First-principles data

At the PBE level, ordered Hf0.5Zr0.5Ge2SiO8 (C2/m, No. 12) (biaxial ε_∥ = -2.25%, (001) plane) (remark: doubtful: it includes the strain energy of another functional's geometry) shows an energy relative to the unstrained structure of 22.43 meV per atom.
According to rSCAN, cubic perovskite calcium ruthenium trioxide (in the unit cell of SrRuO3) has a magnetization M of 0.43 μB/atom.
At the r2SCAN level, HgZnS2 (Cm) (+1.6% biaxial strain in the (001) plane) shows an orientationally averaged effective hole mass (harmonic average) of 0.272 m_0, an energy relative to the unstrained structure of 2.827 meV per atom and an average of the two in-plane principal stresses (tension taken as positive) of 1.290 GPa.
According to HSE06@PBE, alpha-aluminium oxide (R-3c, No. 167) (external pressure of 2 GPa) has a calculated energy band gap of 8.08 eV. As measured, Al2O3 (α, R-3c) at ambient pressure has a band gap of 8.8 eV (direct).
According to PBEsol, ordered Ba0.5Sr0.5TiO3 (Fm-3m, No. 225) (biaxial ε_∥ = +1.5%, (111) plane) has an energy relative to the unstrained structure of 5.999 meV per atom and an average of the two in-plane principal stresses (tension taken as positive) of 5.476 GPa.
According to SevenNet-0 (machine-learned potential), NaAuC2N2 (R-3, No. 148) has a frequency of the lowest Γ-point optical mode (negative values denote imaginary frequencies) of 24.30 cm^-1.
According to LAK, Al2B3N3P2 (Cm, No. 8) (external pressure of 5 GPa) (remark: doubtful) has a CBM effective mass of 0.49 m_0.
According to PBE, ordered Hf0.5Ti0.5O2 (C2/m, No. 12) (ε_[010] = +3%, uniaxial) has a CBM effective mass of 0.85 m_0.